Simulation summary

GeSi$_5$C$_6$ (P3m1), biaxially strained by -4.5% in the (0001) plane, cell otherwise fixed; HSE06@PBE; computed lowest direct bandgap: 4.062 eV